Simulation summary

- anion dissociation (MoFCl2⁻ → MoFCl + Cl⁻, gas phase): ωB97M-V//ωB97X-D3(BJ) (remark: not checked against measurements) ΔE of dissociation at 0 K 2.61 eV
- rutile-type TiO2 with 2 Al on the Ti sublattice and 2 F on the O sublattice per 8-formula-unit cell, lowest arrangement found, stress-free, space group Cm, the ideal rutile cell's axes a ≤ b: GGA-PBEsol (remark: the same calculation in r2SCAN+rVV10 missed its lab check; undoped rutile TiO2 comes out much too soft) soft phonon frequency for polarization along a 96 cm⁻¹, soft-mode frequency along the b axis 96 cm⁻¹, soft-mode frequency along the c axis 142 cm⁻¹, Δε_soft/ε_ion along a 0.24, soft-mode dielectric strength normalised to the sum over all polar phonons (E ∥ b) 0.24, soft-mode fraction of the ionic dielectric constant along c 0.51
- cobalt disilicide (Fm-3m), (110) face: rev-vdW-DF2 (remark: not checked against measurements) surface energy 1.90 J/m²
- α-quartz silicon dioxide (P3_221), B_Si–P_Si pair, charge -1, spin 1/2, about C1 symmetry, nucleus: O with 1 P at 1.61 Å and 1 Si at 1.62 Å, 1.61 Å from the atom with the most spin, the lower in isotropic coupling's size of 2 such: HSE (remark: this charge is never the stable one) site-projected net spin of p character (PAW sphere) 0.012 electrons
- gaseous AlH(OSiH3)⁻, singlet, anion of: hydrido(siloxo)aluminium: ωB97X-D3(BJ) r(Al-H) (center to ligand) 1.731 Å, Al–O distance 1.811 Å, angle between the Al–H and Al–O bonds 94 degrees
- polar orthorhombic zirconium oxide, Co_i defect, with the pure elements as reservoirs: HSE (remark: a lower state may be missing; a hybrid suits this metal reservoir poorly; not checked against measurements) formation energy (charge 0, Fermi level at VBM) 3.34 eV, formation energy (charge -1, Fermi level at VBM) 8.49 eV
- substrate-free HfO2 film 8 cation layers thick, cut parallel to the (110) plane of the monoclinic P21/c crystal, with 1 HF taken up on each face per 38 Å² cell: one-shot HSE06 on r²SCAN+rVV10 orbitals and geometries (remark: not checked against measurements; sensitive to the arrangement of H; the k-mesh can miss a band edge) ionisation energy I (mean of top and bottom faces) 8.46 eV, mean electron affinity of the two faces 2.59 eV, calculated E_g (counting any surface states) 5.87 eV
- beta-Si3N4 (P63/m), Se on N's site, on the N site with 3 Si neighbours at a mean 1.73 Å, net spin 1 μB at charge 0 and 0 μB at charge -1: r²SCAN (remark: one charge is never the lowest (negative U)) generalized coordinate change ΔQ, charge states 0/-1 2.18 amu^½ Å, ΔR_max between charge states 0 and -1 0.36 Å
- gas-phase dissociative ionization e⁻ + VO(OMe) → V(OMe) + O⁺ + 2 e⁻: PBE0-D3(BJ)//ωB97X-D3(BJ) (remark: not checked against measurements) 0 K thermochemical threshold energy 20.01 eV
- ZB gallium(III) arsenide, Nb_Ga defect, neutral, 2 unpaired electrons: r²SCAN + T-matrix and Boltzmann transport (remark: this method missed its lab check; leaves out scattering by the defect's spin or reorientation) threshold defect concentration (10% decrease in lattice thermal conductivity κ_lat, 300 K) 2.6e+19 per cm³, threshold defect concentration (50% decrease in lattice thermal conductivity κ_lat, 300 K) 4.1e+20 per cm³
- aqueous [Al(HCO3)(OH)(H2O)4]⁺, octahedral, singlet, ligand bound by 1 O, protonated at O; ligand, in any protonation state: carbonate: B3LYP-D4/C-PCM with no outer waters highest harmonic frequency 3853 cm⁻¹
- tetragonal (P42/nmc) Hf0.5Zr0.5O2, clamped to the polar phase's (101) plane at -2% biaxial strain, in its own lowest orientation, one quasi-random Hf16Zr16O64 cell: r²SCAN (remark: not checked against measurements) smallest pseudocubic lattice constant 4.950 Å, median of the three pseudocubic lattice parameters 5.104 Å, longest pseudocubic lattice constant 5.234 Å
- melt-quenched amorphous InGaZnO4 (quench rate 270 K/ps), O atom (bonded to 2 In and 2 Zn; 2.97 Å from the defect) at an O vacancy holding two H (charge 0; as two H on metals; the missing O was bonded to 2 In and 1 Ga; nearest metals Ga at 1.8 Å, In at 2.3 Å, Zn at 2.8 Å, In at 2.9 Å and Zn at 3.5 Å): r²SCAN (remark: not checked against measurements; a learned potential made the glass; includes a lasting rearrangement of the glass; with the core hole its sign may differ) O 1s BE shift (initial state only) vs. mean O BE of the defect-free film 0.04 eV, initial-state chemical shift of the O 1s XPS binding energy from the same atom's defect-free value 0.03 eV
- dissociation of adsorbed CH2NH2 into adsorbed CH2NH and H on Si/Ti-terminated C54 TiSi2(131) (a < b < c setting): rev-vdW-DF2 (remark: this method missed its lab check) E_a from the adsorbed reactant 0.93 eV
- a-In–Ga–Zn–O with cation ratio In:Ga:Zn = 2:2:1, O atom (bonded to 1 In and 2 Ga at 1.85 to 2.14 Å), defect-free, quenched sample 8: HSE06 on r²SCAN geometries (remark: such values missed their lab check; a learned potential made the glass) C_Q(¹⁷O) 5.45 MHz
- NiAl3 (Pnma), 0.2 at.% excess Al: r²SCAN + dilute-defect thermodynamics (remark: this method missed its lab check on diffusion in compounds; a lower path may exist) apparent activation energy for a-axis diffusion by the Ni vacancy mechanism at 300 °C, vacancy formation plus migration 2.72 eV, Q_eff ∥ a (300 °C, Al antisite-vacancy pair, formation + migration) 3.06 eV, Q_eff ∥ a (300 °C, Ni antisite-vacancy pair, formation + migration) 5.43 eV
- vacancy of S beside a vacancy of S across the layer in free-standing monolayer 2H-MoS2: r²SCAN+rVV10 (remark: such values missed their lab check) donor level (+1/0) above E_v -0.32 eV, donor level (+1/0) below E_c 2.09 eV, CTL (+1/0) w.r.t. vacuum -6.48 eV, acceptor level (0/−1) above E_v 1.51 eV, acceptor level (0/−1) below E_c 0.25 eV, CTL (0/-1) w.r.t. vacuum -4.65 eV
- a free-standing (100) film of 6 cation layers cut from rutile (P42/mnm) TiO2, bare: LDA on r²SCAN+rVV10 geometries (remark: not checked against measurements) surface energy (mean of both faces) 1.07 J/m², magnitude of the vacuum potential step across the slab 0.00 eV
- gas-phase reaction VF4 → VF3 + F: a collision-limit estimate on CCSD(T)//PBE0-D3(BJ) (remark: not checked against measurements; the program warned about an electronic state) upper limit of log10 k∞ (k∞ in s⁻¹) at 200 °C -34.8, upper limit of log10 k∞ (k∞ in s⁻¹) at 300 °C -25.7, upper limit of log10 k∞ (k∞ in s⁻¹) at 400 °C -19.3
- a shorted capacitor of wurtzite AlN (0001) between Mo-ended MoN(0001) electrodes, 8 cation planes thick, NiAs-type MoN strained to fit the film, abrupt single-domain model: PBEsol with a finer k-mesh on r²SCAN+rVV10 geometries (remark: the same calculation in HSE06 missed its lab check) Φ_n (P pointing away from the interface) 2.01 eV, n-type SBH (polarization into the interface) 2.62 eV, hole Schottky barrier height with polarization pointing away from the interface 2.23 eV, hole barrier height for polarization directed toward the interface 1.61 eV
- diamond cubic silicon, Pt_Si defect, charge +1, 1 unpaired electron, no free-carrier scattering, 1e20 defects/cm³: r²SCAN + T-matrix and Boltzmann transport (remark: this method missed its lab check on dopants that give free carriers; leaves out scattering by the defect's spin or reorientation; rough, as its electronic state depends on the k-points) phonon thermal conductivity at 300 K with the defect's mass mismatch but unchanged force constants 59.0 W m⁻¹ K⁻¹, lattice thermal conductivity at 300 K with defect scattering from force-constant changes only 60.8 W m⁻¹ K⁻¹
- Al(CH3)2F on Mo(111): optB88-vdW//rev-vdW-DF2 (remark: the same calculation in rev-vdW-DF2 missed its lab check) energy of adsorption (negative = exothermic) -2.91 eV, formation energy relative to Al(s), CH4(g), HF(g) and H2(g) -3.24 eV
- wurtzite gallium(III) nitride (P6_3mc), F_i–F_i pair, charge -1, spin 1/2, about Cs symmetry: PBEsol on HSE06 geometries sum of F atomic spin populations 0.09 electrons, sum of Ga atomic spin populations 0.01 electrons, sum of N atomic spin populations 0.91 electrons
- electron-impact fragmentation of FeCl(CO) gas into the cation Fe(CO)⁺ and the atomic anion Cl⁻: ωB97M-V//ωB97X-D3(BJ) (remark: not checked against measurements; unsure, as CCSD(T) disagrees) 0 K thermochemical threshold energy 7.70 eV
- dissociation of adsorbed SiHI3 into SiHI2* and I* on Si-terminated Mo3Si(110): r²SCAN+rVV10//rev-vdW-DF2 (remark: the same calculation in rev-vdW-DF2 missed its lab check; it probably has a faster way to split) E_a from the adsorbed reactant 0.30 eV, saddle-point energy with respect to the gaseous reactant -1.92 eV
- InGaZnO4 (R3m) containing 1.4×10²¹ cm⁻³ of F_O defects (2.78% of O sites), crystal with Ga and Zn in separate layers, periodic array of neutral dopants, site beside 1 Ga and 3 Zn, at the undoped r2SCAN lattice, site symmetry m, no spin-orbit coupling: TASK on r²SCAN geometries (remark: the same calculation in HSE06 missed its lab check; another form is close in energy, and other methods may prefer it) c-axis electron conductivity mass of the pristine host under equivalent rigid-band n-type doping 0.557 m0, m_opt,⊥c (undoped host, RBA, matched electron concentration) 0.444 m0
- fluorinated wurtzite ZnO(10-10), with 11.9 F per nm², reaction Zn(N2H4)* + 2 F* → Zn vacancy + ZnF2(N2H4)(g) at a top Zn atom (originally bonded to 4 F and 1 O), 1.34 nm² cell: r²SCAN+rVV10 (remark: not checked against measurements; the surface is metastable, as it has a lower form) desorption energy (E_des) of the etch product 3.20 eV
- Y on the Hf sublattice paired with a missing O atom at the 180° ferroelectric domain wall on (100) in polar orthorhombic (Pca2₁) HfO2, with the tetragonal pattern kept and the polar layers in register, charge +1, defect at (0.5, 0, 0.5) and (0.25, -0.25, 0.75) of the non-polar parent's cell, 3-fold O site, one defect per 51 Å² of wall: r²SCAN on r²SCAN+rVV10 geometries (remark: not checked against measurements; the wall slides freely from some places; the fixed cell favours places midway through a step; uncorrected for its images' field, which can attract the wall) defect binding energy at the domain wall, where positive values favour binding 0.512 eV
- polar orthorhombic (space group No. 29) HfO2 with Zr on 50% of cation sites, the dopants arranged to fill adjacent cation planes normal to c in turn, stress-free, Hf16Zr16O64 cell, uniform polarization reversal through the tetragonal structure: r²SCAN+rVV10 (remark: not checked against measurements) polarisation switching barrier 61.3 meV per formula unit, energy difference between the reversed and initial states at fixed dopant positions 0.0 meV per formula unit, switched charge density along c divided by two (P_s) 53.7 μC/cm²
- aqueous cleavage of the Ti-N bond of Ti(OOH)(OH)2-NHTi(OH)3 (a cluster model of titanium nitride in peroxide) by H2O2 (keeping its O-O bond), 3 further explicit waters, etchant at 1 mol/L, an alternative to the lowest path found, a path on which the metal first binds the new group: ωB97M-V/SMD//B3LYP-D4 (remark: this method missed its lab check; the metal has fewer neighbors than in many solids, so may react far more easily than its film; the metal may hold too few waters; ωB97M-V's barriers on metals are below measured ones; forms with a further bridge, which can be much lower, were left out) maximum Gibbs energy rise from the reactants or any minimum to a later transition state at 25 °C 55.1 kJ mol⁻¹
- hexagonal wurtzite GaN with 2.08% anion-site As doping, stress-free, Ga48N47As cell: r²SCAN+rVV10 (remark: not checked against measurements) clamped static relative permittivity perpendicular to the c axis 9.77, low-frequency dielectric constant for E ∥ c, clamped cell 10.83
- CH2CHCHCH2* → CH2CHCCH2* + H* on Rh(211): RPBE//rev-vdW-DF2 (remark: not checked against measurements) energy change of the surface reaction, each species adsorbed on its own 0.91 eV